1. 4H-SiC (P63mc) with Se on 1.56% of the Si sites (7.6×10²⁰ cm⁻³), periodic array of neutral dopants, site beside 4 C (quasi-cubic), at the undoped r2SCAN lattice, site symmetry 3m, no spin-orbit coupling: DFT (r2SCAN) (remark: not checked against measurements; another form is close in energy, and other methods may prefer it) calculated ⟨E⟩ − Ev of the impurity band in the bandgap 1.86 eV, calculated bottom of the impurity band in the band gap, measured from the valence band maximum 1.52 eV, calculated upper limit of the impurity-induced band of gap states above the valence band maximum (VBM) 2.01 eV, occupancy of the in-gap impurity band 100 %, projection of the in-gap impurity band onto the Se atom 21 %, total projected weight of the in-gap impurity states on Se's neighbors 45 %